DFT results

Formula & Space group & Case & Functional & Result \\
\hline
orthorhombic TiIrO4 & No. 65 & +1.5% uniaxial strain along [001] & DFT (LDA) & volume 10.3 Å³ per atom \\
monoclinic HfWZr2Si4 & No. 6 & -3% uniaxial strain along [010] & DFT (PBEsol) & longest distance from Hf to its first shell of neighbours 2.881 Å; mean transverse strain 1.058 % \\
tetragonal Cs2AgBiIBr5 & No. 107 & at 6 GPa & DFT (PBE) & hole mass (harmonic mean over directions) 0.275 m_e \\
Na5InSe2S2 & P21 & -1% uniaxial strain along [001] & DFT (PBEsol) & longest distance from Na to its first shell of neighbours 3.704 Å; mean transverse strain 0.431 % \\
trigonal In2AlSb2As & No. 156 & +2.4% biaxial strain in the (0001) plane & DFT (PBEsol) & lowest optical phonon at the zone centre (negative if imaginary) 32.44 cm⁻¹ \\
rhombohedral KNaF2 & No. 166 & - & DFT (PBEsol) & static dielectric constant 6.0 \\
Cr2Te3 & R-3 & - & hybrid DFT (HSE06) & computed band gap 0.00 eV \\
rhombohedral Pb4Bi2S5Te2 & No. 166 & - & hybrid DFT (HSE06) & computed band gap 0.88 eV \\